DFT results

HSE06//r2SCAN+rVV10 gives the removal of one surface atom as SiF(g) on Si(100)-(2×1), with one Cl on each dimer atom, after replacing 1.7 Cl per nm² by F (1.18 nm² cell) (remark: not checked against measurements; an upper bound) a ΔE_removal at the most favorable site found, with any ligands drawn from the surface of 6.02 eV.
PBE0-D3(BJ) gives the gas-phase reaction TeBr2 → TeBr + Br a Te-Br internuclear distance to the outgoing ligand in the undissociated reactant of 2.474 Å, a total Wiberg-Mayer bond index to the leaving ligand of 0.95, a relaxed bond stiffness (inverse compliance) of the bond being cleaved of 201 N/m, a Σq_Bader over the atoms of the leaving ligand, reactant state of -0.34 e and a vertical electronic dissociation energy (unrelaxed fragments) of 244 kJ/mol.